Computed values

DD-PBE0 on HSE06 geometries run on monoclinic ZrO2 (space group P21/c), Cl on O's site next to Ta on Zr's site, charge -1, spin 1/2, on the O site with 3 Zr at a mean 2.09 Å, about C1 symmetry, nucleus: Zr with 6 O at 2.03 to 2.26 Å and 1 Cl at 2.60 Å, 3.64 Å from the atom with the most spin (remark: hardly checked against measurements for such a metal; this charge is never the stable one; the isotropic part lacks core polarization) finished: ⁹¹Zr anisotropic hyperfine coupling constant b (A∥ = a + 2b) = -0.93 MHz